DFT results

Compound & Space group & System & Method & Remark & Result \\
\hline
α-Bi2Pd & - & - & r2SCAN+SOC & - & density of states within about 0.4 eV of the Fermi level 0.402 states/eV per atom \\
La2Al2I & P63/mmc & - & GGA-PBE & - & density of states within about 0.4 eV of the Fermi level 0.459 states/eV per atom \\
HfTiSSe3 & P3m1 & - & PBE+D3(BJ) & - & density of states within about 0.4 eV of the Fermi level 0.237 states/eV per atom \\
Cr2Mo2FeCoB4 & P2/m & - & GGA-PBE & - & density of states within about 0.4 eV of the Fermi level 0.784 states/eV per atom; spin polarisation near the Fermi level -1.79 %; largest spin moment on one atom 1.728 μB; energy of mixing from Mo4FeCoB4 and Cr4FeCoB4 in the P4/m structure 27.44 meV/atom \\
SnGe2 & P3m1 & Mn substituting for Sn (site 2 of 2), 1 in 8 & r²SCAN & - & density of states within about 0.4 eV of the Fermi level 0.172 states/eV per atom; spin polarisation near the Fermi level 33.73 %; net spin moment of the cell 3.62 μB; largest spin moment on one atom 3.715 μB \\
AlB2-type TiB2 & P6/mmm & - & r²SCAN & - & density of states within about 0.4 eV of the Fermi level 0.128 states/eV per atom \\
Hf6CN3 & Pm & - & GGA-PBE & - & density of states within about 0.4 eV of the Fermi level 0.435 states/eV per atom \\
NbW2Mo3S6Se6 & P-62m & - & rev-vdW-DF2 & doubtful & density of states within about 0.4 eV of the Fermi level 0.197 states/eV per atom \\
ZrTaW2Si8 & C222 & - & GGA-PBE & - & density of states within about 0.4 eV of the Fermi level 0.338 states/eV per atom \\
HfTiCSi & Pm & - & GGA-PBE & - & density of states within about 0.4 eV of the Fermi level 0.403 states/eV per atom \\
W2GeSi3 & Cm & Ga_Ge defect, with 25% gallium & LDA & - & density of states within about 0.4 eV of the Fermi level 0.212 states/eV per atom \\
NbSi2C3 & P3m1 & - & GGA-PBE & doubtful & density of states within about 0.4 eV of the Fermi level 0.366 states/eV per atom \\
NbWS2Se2 & P-6m2 & P_S defect, with 12.5% phosphorus & PBE+D3(BJ) & - & density of states within about 0.4 eV of the Fermi level 0.472 states/eV per atom \\
TiMn2B6 & R-3m & V_B^{×} defect, supercell of 36 atoms & GGA-PBE & - & density of states within about 0.4 eV of the Fermi level 0.407 states/eV per atom; spin polarisation near the Fermi level 0.58 %; net spin moment of the cell 14.88 μB; largest spin moment on one atom 2.074 μB \\
δ-WN & P-6m2 & neutral B interstitial, 36-atom cell & r²SCAN & - & density of states within about 0.4 eV of the Fermi level 0.406 states/eV per atom \\
Mo4Se3Te5 & Pm & W_Mo defect (site 3 of 4), 1-in-8 replacement & r²SCAN & - & density of states within about 0.4 eV of the Fermi level 0.305 states/eV per atom \\
TaW3Se8 & Pmm2 & - & PBE+D3(BJ) & doubtful & density of states within about 0.4 eV of the Fermi level 0.260 states/eV per atom \\
WGeSi & Amm2 & In_Ge defect (next to 5 Ge and 5 W), 1-in-8 replacement & r²SCAN & - & density of states within about 0.4 eV of the Fermi level 0.208 states/eV per atom \\
Si2CGe & Cm & - & GFN1-xTB (tight binding) & - & density of states within about 0.4 eV of the Fermi level 0.136 states/eV per atom \\
cadmium germanium diarsenide (CdGeAs2) & Amm2 & - & GGA-PBE & - & density of states within about 0.4 eV of the Fermi level 0.283 states/eV per atom \\
AlMo3C2N2 & P-3m1 & O_N defect, with 12.5% oxygen & LAK & - & density of states within about 0.4 eV of the Fermi level 0.232 states/eV per atom \\
TaWS3Se & P3m1 & neutral Se vacancy, 24-atom cell & LDA & doubtful & density of states within about 0.4 eV of the Fermi level 0.408 states/eV per atom \\
TiTaSi2 & P-6m2 & Ta_Ti^{×} defect, supercell of 36 atoms & GGA-PBEsol & - & density of states within about 0.4 eV of the Fermi level 0.472 states/eV per atom \\
TaNbSi4 & P2 & - & GGA-PBE & - & density of states within about 0.4 eV of the Fermi level 0.310 states/eV per atom \\